Relaxed structures from a DFT study of the reaction O-H* + Ta(NtBu)(NMe2)3 → O-Ta(NtBu)(NMe2)2* + HNMe2 (first ligand exchange) on hydroxylated α-Al2O3(0001), with 15.3 bridging OH per nm²

They can include metastable forms, forms that only their symmetry keeps from distorting, and reference structures, such as a clean host or a free molecule. Many lattices were held, and may come from another functional. Learned potentials proposed many of the starting structures, and made any amorphous part.

A slab (49 Al, 10 C, 48 H, 4 N, 84 O and 1 Ta atoms), relaxed in r2SCAN+rVV10 with the first 35 atoms held:
196
Lattice="12.5758 0 0 -6.2879 10.891 0 0 0 27.5" pbc="T T F"
Al 0.001 0 6
Al 8.085 1.556 6
Al 3.594 3.112 6
Al -0.897 4.668 6
Al 7.187 6.224 6
Al 2.696 7.78 6
Al -1.796 9.335 6
O 11.002 0.59 6.137
O 1.299 1.069 6.137
O 3.871 1.453 6.137
O 6.511 2.146 6.137
O 9.383 2.625 6.137
O -0.621 3.009 6.137
O 2.019 3.702 6.137
O 4.892 4.181 6.137
O 7.464 4.565 6.137
O -2.472 5.258 6.137
O 0.401 5.737 6.137
O 2.972 6.121 6.137
O 5.612 6.814 6.137
O -4.091 7.293 6.137
O -1.519 7.677 6.137
O 1.121 8.369 6.137
O 3.994 8.848 6.137
O 6.565 9.233 6.137
O -3.37 9.925 6.137
O -0.498 10.404 6.137
O 2.074 10.789 6.137
Al 5.391 1.038 7.002
Al 0.899 2.594 7.002
Al 8.984 4.149 7.002
Al 4.492 5.705 7.002
Al 0.001 7.261 7.002
Al -4.491 8.817 7.002
Al 3.594 10.373 7.002
Al 2.696 0.519 7.279
Al 10.78 2.075 7.279
Al 6.289 3.631 7.279
Al 1.797 5.187 7.279
Al -2.694 6.742 7.279
Al 5.39 8.298 7.279
Al 0.899 9.854 7.279
O 4.276 0.066 8.28
O 6.788 0.559 8.278
O 9.598 0.931 8.278
O -0.216 1.623 8.278
O 2.296 2.115 8.276
O 5.108 2.488 8.277
O 7.868 3.178 8.28
O 10.38 3.671 8.275
O 0.616 4.043 8.277
O 3.378 4.734 8.279
O 5.889 5.227 8.278
O 8.699 5.6 8.278
O -1.114 6.29 8.279
O 1.398 6.782 8.277
O 4.208 7.155 8.278
O 6.97 7.846 8.28
O -3.093 8.338 8.278
O -0.283 8.711 8.276
O 2.48 9.403 8.277
O 4.991 9.894 8.276
O -4.774 10.267 8.277
Al 3.595 3.11 9.149
Al -0.897 4.667 9.148
Al 2.694 7.78 9.147
Al -6.287 10.89 9.146
Al 8.086 1.554 9.153
Al 7.187 6.222 9.15
Al -1.793 9.333 9.152
Al 5.389 1.035 9.608
Al 0.896 2.597 9.606
Al 8.978 4.149 9.606
Al 4.487 5.705 9.608
Al 0 7.261 9.609
Al -4.492 8.818 9.606
Al 3.588 10.373 9.608
O 8.359 0.116 10.465
O 11.188 0.477 10.461
O 1.112 0.965 10.461
O 3.87 1.679 10.458
O 6.694 2.03 10.468
O 9.193 2.519 10.46
O -0.626 3.231 10.458
O 2.206 3.59 10.463
O 4.706 4.077 10.462
O 7.461 4.79 10.462
O -2.291 5.143 10.463
O 0.212 5.625 10.459
O 2.969 6.344 10.462
O 5.795 6.7 10.468
O 8.295 7.188 10.464
O -1.519 7.901 10.463
O 1.308 8.266 10.456
O 3.806 8.743 10.462
O 6.565 9.457 10.458
O -3.186 9.811 10.464
O -0.684 10.295 10.464
Al 2.696 0.519 11.375
Al 10.777 2.073 11.378
Al 6.291 3.628 11.384
Al 1.798 5.186 11.395
Al -2.697 6.742 11.38
Al 5.389 8.296 11.378
Al 0.898 9.846 11.399
Al 12.556 0.02 11.71
Al 8.06 1.565 11.722
Al 3.572 3.134 11.713
Al -0.921 4.687 11.713
Al 7.162 6.243 11.72
Al 2.675 7.793 11.709
Al -1.811 9.355 11.721
O 6.949 0.429 12.608
H 4.826 0.612 12.615
O 9.608 1.102 12.552
O -0.422 1.54 12.623
O 2.451 1.999 12.609
H 0.334 2.154 12.636
O 5.111 2.661 12.566
O 7.663 3.093 12.624
O -2.041 3.554 12.608
H 8.42 3.705 12.645
O 0.622 4.199 12.552
O 3.163 4.647 12.627
O 6.046 5.107 12.614
O 8.705 5.771 12.566
O -1.324 6.215 12.607
O 1.52 6.678 12.555
H -0.573 6.837 12.608
O 4.213 7.323 12.571
O 6.764 7.769 12.626
O -2.942 8.226 12.61
H 7.523 8.38 12.64
O -0.281 8.893 12.593
O 2.273 9.295 12.648
O 5.144 9.776 12.596
O -4.769 10.437 12.564
O -2.218 10.889 12.606
H 3.898 5.285 12.669
H 3.022 9.917 12.686
H 2.876 1.699 13.419
H -1.631 3.252 13.423
H 6.461 4.814 13.43
H -2.531 7.941 13.432
H 5.567 9.464 13.401
H 7.27 0.133 13.469
H 9.743 1.379 13.458
H 5.258 2.957 13.466
H 0.852 4.392 13.461
H 8.869 6.049 13.468
H 1.704 6.6 13.497
H 4.346 7.64 13.466
H -0.095 9.17 13.499
H -4.605 10.717 13.466
H 5.877 1.253 14.59
H 11.06 0.278 14.677
H -0.039 5.738 14.664
H -1.884 10.092 14.791
H 2.407 5.113 14.982
H -0.569 7.31 15.245
H 5.682 8.796 15.202
H 9.489 0.712 15.41
C 0.083 6.467 15.474
C 10.409 0.14 15.552
N 1.46 6.916 15.616
C 5.957 1.285 15.678
C 2.361 5.793 15.846
N 3.794 9.634 15.77
N 0.652 9.942 15.772
H 6.92 1.736 15.937
C -1.777 10.138 15.878
H 3.385 6.141 16.024
C 4.978 8.841 16.049
H 5.159 1.923 16.074
Ta 2.014 8.789 16.078
H 4.711 7.808 16.3
H -1.86 9.13 16.298
H -2.607 10.738 16.27
C -0.433 10.764 16.269
H 10.935 0.555 16.428
H -0.271 5.99 16.403
H 2.048 5.213 16.728
H 5.534 9.248 16.908
C -0.347 10.861 17.798
H 6.897 0.41 18.097
N 2.194 8.529 18.05
H 5.132 0.592 18.194
H 0.831 6.928 18.172
H -0.421 9.866 18.247
H 3.505 10.149 18.352
C 1.378 7.611 18.824
C 2.895 9.45 18.927
H 0.646 8.146 19.449
H 2.005 7.011 19.501
H 2.192 10.035 19.541
H 3.553 8.902 19.619

A slab (49 Al, 10 C, 48 H, 4 N, 84 O and 1 Ta atoms), relaxed in r2SCAN+rVV10 with the first 35 atoms held:
196
Lattice="12.5758 0 0 -6.2879 10.891 0 0 0 27.5" pbc="T T F"
Al 0.001 0 6
Al 8.085 1.556 6
Al 3.594 3.112 6
Al -0.897 4.668 6
Al 7.187 6.224 6
Al 2.696 7.78 6
Al -1.796 9.335 6
O 11.002 0.59 6.137
O 1.299 1.069 6.137
O 3.871 1.453 6.137
O 6.511 2.146 6.137
O 9.383 2.625 6.137
O -0.621 3.009 6.137
O 2.019 3.702 6.137
O 4.892 4.181 6.137
O 7.464 4.565 6.137
O -2.472 5.258 6.137
O 0.401 5.737 6.137
O 2.972 6.121 6.137
O 5.612 6.814 6.137
O -4.091 7.293 6.137
O -1.519 7.677 6.137
O 1.121 8.369 6.137
O 3.994 8.848 6.137
O 6.565 9.233 6.137
O -3.37 9.925 6.137
O -0.498 10.404 6.137
O 2.074 10.788 6.137
Al 5.39 1.038 7.002
Al 0.899 2.594 7.002
Al 8.984 4.149 7.002
Al 4.492 5.705 7.002
Al 0.001 7.261 7.002
Al -4.49 8.817 7.002
Al 3.594 10.373 7.002
Al 2.695 0.52 7.278
Al 10.78 2.075 7.279
Al 6.289 3.631 7.279
Al 1.797 5.187 7.281
Al -2.694 6.742 7.279
Al 5.39 8.298 7.279
Al 0.899 9.854 7.279
O 4.275 0.067 8.277
O 6.788 0.559 8.275
O 9.599 0.931 8.277
O -0.216 1.623 8.279
O 2.296 2.116 8.278
O 5.107 2.488 8.277
O 7.87 3.178 8.278
O 10.382 3.672 8.278
O 0.616 4.044 8.279
O 3.376 4.734 8.28
O 5.889 5.226 8.275
O 8.701 5.6 8.277
O -1.113 6.29 8.282
O 1.397 6.782 8.279
O 4.207 7.154 8.279
O 6.971 7.846 8.278
O -3.093 8.338 8.276
O -0.282 8.711 8.277
O 2.479 9.401 8.28
O 4.991 9.893 8.277
O -4.774 10.267 8.277
Al 0.001 0 9.148
Al 8.086 1.555 9.147
Al 7.186 6.221 9.147
Al -1.793 9.334 9.145
Al 3.594 3.112 9.152
Al -0.894 4.667 9.155
Al 2.694 7.776 9.153
Al 5.387 1.041 9.605
Al 0.898 2.597 9.609
Al 8.983 4.151 9.606
Al 4.484 5.706 9.61
Al -0.001 7.259 9.611
Al -4.494 8.817 9.606
Al 3.59 10.37 9.606
O 8.36 0.121 10.46
O 11.185 0.475 10.463
O 1.11 0.963 10.46
O 3.867 1.677 10.457
O 6.699 2.033 10.46
O 9.197 2.519 10.46
O -0.621 3.234 10.463
O 2.202 3.59 10.473
O 4.705 4.075 10.459
O 7.466 4.789 10.456
O -2.286 5.145 10.469
O 0.214 5.631 10.472
O 2.963 6.343 10.465
O 5.801 6.7 10.458
O 8.299 7.188 10.462
O -1.52 7.902 10.46
O 1.302 8.258 10.469
O 3.805 8.74 10.463
O 6.563 9.455 10.46
O -3.187 9.814 10.461
O -0.686 10.302 10.458
Al 2.693 0.52 11.38
Al 10.781 2.073 11.376
Al 6.291 3.629 11.377
Al 1.796 5.184 11.417
Al -2.693 6.741 11.383
Al 5.391 8.293 11.381
Al 0.898 9.853 11.38
Al 12.553 0.015 11.715
Al 8.065 1.577 11.713
Al 3.574 3.132 11.719
Al -0.914 4.688 11.725
Al 7.166 6.242 11.712
Al 2.675 7.792 11.722
Al -1.825 9.358 11.706
O 5.123 2.649 12.546
O 4.225 7.312 12.544
O 6.948 0.442 12.613
H 4.815 0.61 12.637
O 9.607 1.1 12.562
O -0.42 1.542 12.613
O 2.449 1.996 12.604
H 0.337 2.156 12.623
O 7.664 3.096 12.623
O -2.047 3.552 12.604
H 8.418 3.712 12.646
O 0.616 4.226 12.591
O 3.175 4.646 12.632
O 6.047 5.106 12.595
O 8.706 5.77 12.567
O -1.322 6.214 12.63
O 1.549 6.676 12.616
O 6.764 7.762 12.624
O -2.943 8.223 12.605
H 7.518 8.378 12.646
O -0.29 8.898 12.573
O 2.281 9.325 12.617
O 5.141 9.774 12.605
H 3.038 9.939 12.626
O -4.769 10.434 12.562
O -2.221 10.878 12.621
H 3.92 5.273 12.652
H -0.558 6.819 12.651
H 7.378 0.153 13.423
H 2.846 1.698 13.428
H -1.644 3.252 13.424
H 6.449 4.809 13.416
H -2.522 7.933 13.42
H 5.537 9.474 13.429
H 9.77 1.375 13.465
H 5.307 2.875 13.458
H 0.769 4.485 13.508
H 8.85 6.064 13.467
H 1.874 6.454 13.498
H 4.412 7.491 13.466
H -0.203 9.267 13.454
H -4.603 10.701 13.467
H 1.251 8.724 14.649
H -0.096 2.682 14.737
H 3.837 2.864 14.921
H -1.437 4.876 14.932
H 3.507 8.605 14.87
H 5.17 5.055 15.002
H 1.484 2.64 15.521
H 0.128 7.652 15.491
C 0.453 2.975 15.641
C 1.073 8.199 15.596
H 5.223 2.026 15.679
H 6.517 4.156 15.76
N 2.184 7.29 15.848
H 4.285 7.302 15.827
C 3.449 8.004 15.791
C 4.297 2.58 15.873
N 0.42 4.412 15.861
C -0.95 4.904 15.918
C 5.594 4.718 15.952
H -0.983 5.952 16.243
H 3.606 1.921 16.406
H 0.958 8.947 16.398
H 0.004 2.434 16.49
H 5.845 5.6 16.548
H -1.557 4.324 16.631
H 3.558 8.705 16.635
C 4.563 3.852 16.688
N 3.336 4.587 16.801
Ta 1.832 5.53 16.75
H 6.022 2.927 18.007
H -0.16 7.21 18.017
C 5.083 3.484 18.08
H 4.352 2.864 18.606
H 5.259 4.387 18.67
N 1.336 5.859 18.651
C 0.254 6.782 18.937
H -0.572 6.289 19.473
H 2.737 4.65 19.623
H 0.598 7.624 19.557
C 1.921 5.33 19.866
H 1.174 4.783 20.462
H 2.316 6.138 20.502

A slab (49 Al, 8 C, 41 H, 3 N, 84 O and 1 Ta atoms), relaxed in r2SCAN+rVV10 with the first 35 atoms held:
186
Lattice="12.5758 0 0 -6.2879 10.891 0 0 0 27.5" pbc="T T F"
Al 0.001 0 6
Al 8.085 1.556 6
Al 3.594 3.112 6
Al -0.897 4.668 6
Al 7.187 6.224 6
Al 2.696 7.78 6
Al -1.796 9.335 6
O 11.002 0.59 6.137
O 1.299 1.069 6.137
O 3.871 1.453 6.137
O 6.511 2.146 6.137
O 9.383 2.625 6.137
O -0.621 3.009 6.137
O 2.019 3.702 6.137
O 4.892 4.181 6.137
O 7.464 4.565 6.137
O -2.472 5.258 6.137
O 0.401 5.737 6.137
O 2.972 6.121 6.137
O 5.612 6.814 6.137
O -4.091 7.293 6.137
O -1.519 7.677 6.137
O 1.121 8.369 6.137
O 3.994 8.848 6.137
O 6.565 9.233 6.137
O -3.37 9.925 6.137
O -0.498 10.404 6.137
O 2.074 10.789 6.137
Al 5.391 1.038 7.002
Al 0.899 2.594 7.002
Al 8.984 4.149 7.002
Al 4.492 5.705 7.002
Al 0.001 7.261 7.002
Al -4.491 8.817 7.002
Al 3.594 10.373 7.002
Al 2.695 0.517 7.28
Al 10.779 2.073 7.28
Al 6.291 3.63 7.277
Al 1.797 5.19 7.277
Al -2.694 6.744 7.279
Al 5.39 8.298 7.278
Al 0.899 9.854 7.28
O 4.273 0.071 8.285
O 6.784 0.56 8.279
O 9.599 0.931 8.278
O -0.215 1.623 8.283
O 2.294 2.117 8.284
O 5.106 2.488 8.281
O 7.871 3.175 8.281
O 10.385 3.665 8.281
O 0.614 4.041 8.281
O 3.379 4.73 8.273
O 5.892 5.223 8.275
O 8.704 5.595 8.277
O -1.116 6.291 8.277
O 1.396 6.784 8.273
O 4.213 7.155 8.269
O 6.975 7.844 8.277
O -3.094 8.341 8.275
O -0.286 8.715 8.275
O 2.479 9.403 8.276
O 4.991 9.893 8.274
O -4.775 10.269 8.279
Al 3.597 3.115 9.14
Al -0.901 4.67 9.149
Al 7.194 6.22 9.149
Al 6.285 10.885 9.15
Al 8.087 1.551 9.154
Al 2.7 7.783 9.155
Al -1.798 9.335 9.155
Al 5.386 1.038 9.612
Al 0.895 2.589 9.604
Al 8.984 4.143 9.612
Al 4.504 5.713 9.593
Al -0.007 7.275 9.604
Al -4.494 8.812 9.609
Al 3.586 10.364 9.612
O 0.205 5.624 10.444
O 2.977 6.342 10.412
O 8.355 0.122 10.459
O 11.184 0.471 10.464
O 1.103 0.963 10.471
O 3.853 1.688 10.469
O 6.69 2.036 10.469
O 9.201 2.515 10.469
O -0.6 3.222 10.493
O 2.194 3.614 10.479
O 4.7 4.08 10.468
O 7.465 4.782 10.461
O -2.278 5.129 10.464
O 5.811 6.695 10.451
O 8.31 7.179 10.459
O -1.526 7.906 10.453
O 1.304 8.258 10.454
O 3.801 8.735 10.46
O 6.558 9.446 10.458
O -3.191 9.814 10.466
O -0.692 10.301 10.469
Al 1.798 5.261 11.304
Al 2.682 0.514 11.379
Al 10.783 2.059 11.394
Al 6.297 3.627 11.396
Al -2.677 6.736 11.382
Al 5.379 8.271 11.398
Al 0.899 9.849 11.39
Al 8.061 1.571 11.726
Al 3.583 3.141 11.697
Al -0.894 4.674 11.724
Al 7.18 6.237 11.712
Al 2.652 7.78 11.749
Al -1.821 9.366 11.73
Al 6.244 10.857 11.715
O 4.222 7.303 12.505
O 4.037 0.013 12.617
O 6.926 0.445 12.599
O 9.604 1.097 12.562
O 2.364 2.081 12.587
O 5.093 2.66 12.572
O 7.656 3.094 12.627
O -2.005 3.541 12.613
O 3.211 4.682 12.636
O 6.033 5.115 12.588
H 3.981 5.29 12.59
O 8.72 5.757 12.56
O -1.299 6.206 12.583
O 1.603 6.604 12.591
H -0.543 6.818 12.646
O 6.78 7.757 12.609
O -2.937 8.219 12.609
H 7.538 8.365 12.632
O -0.278 8.879 12.554
O 2.257 9.316 12.624
O 5.123 9.743 12.596
O -4.769 10.452 12.556
H 4.796 0.623 12.659
O -0.454 1.465 12.656
H 0.4 1.909 12.723
H 1.075 3.433 12.729
H 8.4 3.721 12.657
O 0.679 4.322 12.691
H 3.025 9.913 12.653
H 7.279 0.155 13.444
H -2.549 7.939 13.445
H 5.454 9.44 13.446
H 9.777 1.296 13.482
H 2.672 1.873 13.477
H 5.241 2.901 13.488
H -1.652 3.261 13.461
H 6.358 4.874 13.46
H 8.881 6.005 13.472
H 4.224 7.247 13.469
H -0.06 9.002 13.479
H -4.571 10.598 13.481
Ta 1.876 5.583 14.324
H 5.878 6.981 14.735
H 0.115 2.992 14.895
H 4.09 8.954 14.9
H -1.002 4.698 15.037
H 1.336 1.734 15.092
N 2.064 3.733 15.214
H -1.826 6.242 15.217
N 3.193 6.479 15.161
H 3.633 2.304 15.349
N 0.283 6.344 15.292
C 1.035 2.747 15.43
H -0.636 8.233 15.488
H 4.101 4.001 15.632
C -0.956 5.654 15.56
H 1.145 8.232 15.572
C 5.57 6.666 15.737
C 3.306 3.271 15.791
H 5.655 5.577 15.804
C 0.25 7.675 15.852
C 4.032 8.634 15.944
C 4.13 7.102 16.056
H 3.073 8.983 16.335
H 0.782 2.646 16.499
H 6.269 7.102 16.458
H 4.83 9.12 16.515
H -1.088 5.463 16.638
H 3.22 3.089 16.877
H 0.174 7.665 16.953
C 3.785 6.685 17.493
H 3.888 5.603 17.608
H 2.75 6.953 17.718
H 4.444 7.179 18.215

A slab (49 Al, 8 C, 41 H, 3 N, 84 O and 1 Ta atoms), relaxed in r2SCAN+rVV10 with the first 35 atoms held:
186
Lattice="12.5758 0 0 -6.2879 10.891 0 0 0 27.5" pbc="T T F"
Al 0.001 0 6
Al 8.085 1.556 6
Al 3.594 3.112 6
Al -0.897 4.668 6
Al 7.187 6.224 6
Al 2.696 7.78 6
Al -1.796 9.335 6
O 11.002 0.59 6.137
O 1.299 1.069 6.137
O 3.871 1.453 6.137
O 6.511 2.146 6.137
O 9.383 2.625 6.137
O -0.621 3.009 6.137
O 2.019 3.702 6.137
O 4.892 4.181 6.137
O 7.464 4.565 6.137
O -2.472 5.258 6.137
O 0.401 5.737 6.137
O 2.972 6.121 6.137
O 5.612 6.814 6.137
O -4.091 7.293 6.137
O -1.519 7.677 6.137
O 1.121 8.369 6.137
O 3.994 8.848 6.137
O 6.565 9.233 6.137
O -3.37 9.925 6.137
O -0.498 10.404 6.137
O 2.074 10.789 6.137
Al 5.391 1.038 7.002
Al 0.899 2.594 7.002
Al 8.984 4.149 7.002
Al 4.492 5.705 7.002
Al 0.001 7.261 7.002
Al -4.491 8.817 7.002
Al 3.594 10.373 7.002
Al 2.695 0.517 7.28
Al 10.779 2.073 7.28
Al 6.291 3.63 7.277
Al 1.797 5.19 7.277
Al -2.694 6.744 7.28
Al 5.39 8.298 7.278
Al 0.9 9.854 7.28
O 4.273 0.071 8.284
O 6.785 0.56 8.279
O 9.598 0.931 8.277
O -0.215 1.624 8.282
O 2.294 2.117 8.284
O 5.106 2.488 8.281
O 7.871 3.175 8.28
O 10.386 3.666 8.281
O 0.615 4.042 8.282
O 3.379 4.73 8.273
O 5.892 5.223 8.276
O 8.704 5.595 8.278
O -1.116 6.291 8.277
O 1.396 6.784 8.273
O 4.213 7.154 8.27
O 6.974 7.844 8.278
O -3.094 8.341 8.275
O -0.286 8.715 8.275
O 2.479 9.403 8.276
O 4.991 9.893 8.274
O -4.776 10.269 8.279
Al 3.597 3.115 9.139
Al -0.901 4.67 9.15
Al 6.284 10.886 9.149
Al 8.088 1.551 9.153
Al 7.194 6.22 9.151
Al 2.7 7.783 9.156
Al -1.799 9.335 9.155
Al 5.386 1.037 9.611
Al 0.896 2.59 9.604
Al 8.985 4.144 9.612
Al 4.505 5.713 9.593
Al -0.006 7.275 9.604
Al -4.495 8.812 9.609
Al 3.587 10.363 9.612
O 0.207 5.626 10.447
O 2.976 6.34 10.414
O 8.357 0.122 10.46
O 11.184 0.475 10.459
O 1.103 0.963 10.47
O 3.853 1.686 10.467
O 6.691 2.035 10.467
O 9.201 2.516 10.469
O -0.599 3.224 10.493
O 2.195 3.613 10.479
O 4.701 4.08 10.467
O 7.467 4.782 10.461
O -2.277 5.131 10.465
O 5.812 6.694 10.452
O 8.31 7.18 10.461
O -1.526 7.906 10.453
O 1.304 8.256 10.458
O 3.799 8.733 10.457
O 6.557 9.446 10.459
O -3.191 9.814 10.465
O -0.692 10.301 10.468
Al 1.799 5.26 11.307
Al 2.681 0.512 11.379
Al 10.783 2.061 11.394
Al 6.297 3.627 11.39
Al -2.677 6.736 11.382
Al 5.378 8.271 11.401
Al 0.9 9.848 11.39
Al 8.061 1.571 11.724
Al 3.585 3.136 11.694
Al -0.892 4.676 11.725
Al 7.178 6.24 11.716
Al -1.821 9.366 11.729
Al 6.242 10.856 11.714
Al 2.654 7.779 11.751
O 4.225 7.297 12.501
O 4.037 0.012 12.617
O 6.927 0.445 12.598
O 9.602 1.104 12.566
O 2.364 2.077 12.583
O 5.096 2.656 12.568
O 7.658 3.095 12.625
O -2.003 3.543 12.615
O 3.219 4.676 12.638
O 6.037 5.11 12.595
H 3.99 5.283 12.59
O 8.72 5.757 12.56
O -1.298 6.207 12.587
O 1.616 6.601 12.605
H -0.542 6.819 12.649
O 6.773 7.755 12.617
O -2.936 8.22 12.61
H 7.525 8.369 12.644
O -0.277 8.879 12.552
O 2.26 9.317 12.625
O 5.101 9.753 12.57
H 3.032 9.911 12.643
O -4.772 10.451 12.555
H 4.795 0.623 12.657
O -0.454 1.465 12.656
H 0.401 1.908 12.721
H 1.076 3.431 12.724
H 8.403 3.72 12.651
O 0.684 4.322 12.689
H 7.285 0.155 13.442
H 6.397 4.836 13.443
H -2.548 7.942 13.446
H 9.767 1.33 13.482
H 2.67 1.87 13.473
H 5.242 2.894 13.485
H -1.647 3.271 13.465
H 8.886 6.006 13.471
H 4.253 7.239 13.463
H -0.066 9.013 13.477
H 5.335 9.487 13.463
H -4.575 10.593 13.481
Ta 1.906 5.565 14.328
H 5.434 8.193 14.828
H 0.111 2.976 14.88
H 1.315 1.708 15.094
N 2.069 3.697 15.184
H -0.937 4.632 15.174
H -1.796 6.169 15.169
N 3.234 6.438 15.184
H 3.871 8.992 15.193
H 3.568 2.2 15.337
N 0.307 6.324 15.29
H -0.645 8.205 15.322
C 1.027 2.729 15.419
H 1.136 8.246 15.443
H 4.137 3.882 15.47
H 5.827 5.854 15.472
C -0.926 5.638 15.593
C 4.682 8.382 15.604
C 3.317 3.21 15.726
C 0.243 7.693 15.744
C 4.136 7.042 16.13
C 5.335 6.125 16.412
H 5.175 8.94 16.407
H 0.773 2.646 16.489
H -1.083 5.554 16.682
H 3.291 3.108 16.826
H 0.142 7.764 16.841
H 5.016 5.213 16.921
H 6.067 6.634 17.047
H 2.602 8.043 17.302
C 3.379 7.289 17.443
H 2.9 6.364 17.774
H 4.062 7.637 18.226

A slab (49 Al, 8 C, 41 H, 3 N, 84 O and 1 Ta atoms), relaxed in r2SCAN+rVV10 with the first 35 atoms held:
186
Lattice="12.5758 0 0 -6.2879 10.891 0 0 0 27.5" pbc="T T F"
Al 0.001 0 6
Al 8.085 1.556 6
Al 3.594 3.112 6
Al -0.897 4.668 6
Al 7.187 6.224 6
Al 2.696 7.78 6
Al -1.796 9.335 6
O 11.002 0.59 6.137
O 1.299 1.069 6.137
O 3.871 1.453 6.137
O 6.511 2.146 6.137
O 9.383 2.625 6.137
O -0.621 3.009 6.137
O 2.019 3.702 6.137
O 4.892 4.181 6.137
O 7.464 4.565 6.137
O -2.472 5.258 6.137
O 0.401 5.737 6.137
O 2.972 6.121 6.137
O 5.612 6.814 6.137
O -4.091 7.293 6.137
O -1.519 7.677 6.137
O 1.121 8.369 6.137
O 3.994 8.848 6.137
O 6.565 9.233 6.137
O -3.37 9.925 6.137
O -0.498 10.404 6.137
O 2.074 10.789 6.137
Al 5.391 1.038 7.002
Al 0.899 2.594 7.002
Al 8.984 4.149 7.002
Al 4.492 5.705 7.002
Al 0.001 7.261 7.002
Al -4.491 8.817 7.002
Al 3.594 10.373 7.002
Al 2.697 0.521 7.28
Al 10.779 2.076 7.278
Al 6.287 3.63 7.281
Al 1.798 5.184 7.279
Al -2.695 6.741 7.278
Al 5.392 8.298 7.278
Al 0.898 9.856 7.279
O 4.279 0.065 8.283
O 6.787 0.555 8.279
O 9.598 0.93 8.275
O -0.214 1.624 8.276
O 2.298 2.117 8.277
O 5.106 2.485 8.277
O 7.867 3.175 8.275
O 10.378 3.671 8.272
O 0.614 4.048 8.278
O 3.374 4.738 8.281
O 5.886 5.23 8.274
O 8.699 5.6 8.271
O -1.113 6.291 8.281
O 1.397 6.782 8.279
O 4.204 7.157 8.276
O 6.971 7.848 8.276
O -3.091 8.338 8.278
O -0.281 8.71 8.283
O 2.481 9.4 8.284
O 4.993 9.895 8.277
O -4.77 10.268 8.274
Al 0.009 0.004 9.145
Al 7.186 6.221 9.147
Al 2.694 7.775 9.139
Al 8.083 1.555 9.15
Al 3.598 3.108 9.163
Al -0.904 4.664 9.15
Al -1.796 9.335 9.152
Al 5.384 1.039 9.616
Al 0.896 2.599 9.607
Al 8.973 4.147 9.607
Al 4.485 5.7 9.606
Al -0.006 7.262 9.605
Al -4.486 8.821 9.603
Al 3.599 10.38 9.604
O -0.629 3.24 10.448
O 4.693 4.071 10.449
O 7.455 4.786 10.443
O 8.365 0.12 10.455
O 11.191 0.48 10.46
O 1.118 0.969 10.459
O 3.875 1.68 10.475
O 6.69 2.026 10.467
O 9.195 2.515 10.454
O 2.204 3.593 10.458
O -2.29 5.146 10.456
O 0.213 5.65 10.477
O 2.97 6.357 10.479
O 5.78 6.72 10.454
O 8.286 7.184 10.451
O -1.523 7.895 10.474
O 1.308 8.251 10.478
O 3.83 8.744 10.468
O 6.577 9.468 10.452
O -3.18 9.817 10.464
O -0.677 10.286 10.475
Al 2.709 0.531 11.399
Al 10.777 2.081 11.379
Al 6.279 3.622 11.403
Al 1.789 5.163 11.381
Al -2.733 6.728 11.377
Al 5.433 8.311 11.365
Al 0.916 9.855 11.371
Al -0.011 0.037 11.709
Al 8.06 1.579 11.718
Al 3.564 3.178 11.75
Al -0.925 4.696 11.722
Al 7.145 6.218 11.716
Al 2.731 7.805 11.689
Al -1.819 9.348 11.716
O 0.602 4.249 12.548
O 6.025 5.094 12.546
O 8.679 5.749 12.54
O 6.936 0.418 12.595
O 9.604 1.091 12.561
O -0.423 1.556 12.605
O 2.441 2.01 12.602
H 0.328 2.179 12.617
O 5.087 2.697 12.613
O 7.649 3.087 12.607
O -2.053 3.557 12.597
O 3.163 4.723 12.6
H 5.099 5.377 12.55
O -1.389 6.205 12.63
O 6.772 7.764 12.6
O -2.971 8.227 12.58
H 7.545 8.357 12.622
O -0.268 8.813 12.61
O 2.286 9.319 12.591
O 5.167 9.776 12.604
H 3.004 9.976 12.635
O -4.766 10.451 12.568
O -2.205 10.863 12.632
H 4.815 0.612 12.68
H 8.374 3.731 12.67
O 1.674 6.682 12.718
H -0.78 6.954 12.658
O 4.217 7.352 12.69
H 0.899 7.212 12.958
H 7.309 0.184 13.45
H 5.265 3.144 13.449
H -1.666 3.28 13.433
H 4.255 7.996 13.408
H 5.607 9.516 13.42
H 9.768 1.366 13.465
H 2.797 1.784 13.467
H 0.857 4.41 13.478
H 8.829 5.911 13.472
H -2.69 7.967 13.46
H -0.164 9.208 13.482
H -4.609 10.731 13.471
Ta 2.969 5.709 14.359
H 5.916 6.457 14.672
H 0.263 2.494 14.825
H -1.008 4.823 14.794
H 3.706 9.437 15.047
H 6.668 4.941 15.126
H 1.337 9.036 15.121
N 1.644 4.82 15.175
N 4.563 4.95 15.302
N 2.806 7.528 15.305
C 5.848 5.628 15.38
H 0.714 7.394 15.429
H 4.841 8.094 15.372
C 3.845 8.487 15.601
C 1.525 8.088 15.664
C 0.586 2.725 15.843
H 5.388 3.08 15.84
C -0.711 4.869 15.845
H 1.566 2.263 16.002
H 3.632 3.238 16.08
C 4.581 3.769 16.144
C 0.674 4.242 16.071
H -0.705 5.923 16.135
H 6.018 6.011 16.4
H -0.122 2.269 16.543
H -1.465 4.357 16.451
H 1.467 8.323 16.741
H 3.856 8.75 16.672
H 4.767 4.027 17.199
C 1.112 4.519 17.516
H 2.079 4.053 17.719
H 1.214 5.596 17.673
H 0.377 4.125 18.226
